First-principles data

Formula & System & Functional & Remark & Cl 2p3/2 binding energy shift relative to Cl bonded to B in gas-phase BCl$_3$ [eV] & Initial-state contribution to the Cl 2p3/2 core-level shift relative to Cl bonded to B in gas-phase BCl$_3$ [eV] & Final-state contribution to the Cl 2p3/2 core-level shift relative to Cl bonded to B in gas-phase BCl$_3$ [eV] \\
\hline
hydroxylated α-cristobalite SiO$_2$(101) (single silanols, 4.9 OH/nm²) & Cl atom (in BClHO; bonded to B) of the adsorbed product of the step O-BCl2* + H2O → O-BCl(OH)* + HCl (earlier: BCl3 binds at O-H and loses Cl as HCl), at a coverage of 0.61/nm² & r2SCAN ΔSCF on r2SCAN+rVV10 geometries & not checked against measurements; the product may have lower forms & -1.10 & -0.53 & -0.57 \\